First-principles data

Compound & Symmetry & System & Theory & d_min(Cu–Cu) [Å] & d_min(Cu–Al) [Å] & d_min(Al–Al) [Å] \\
\hline
monoclinic Cu-Al compound CuAl & C2/m & randomly distributed Cu vacancies, 6.0 per 100 lattice sites, or 12% of the Cu sites & DFT (PBEsol) & 2.47 & 2.34 & 2.67 \\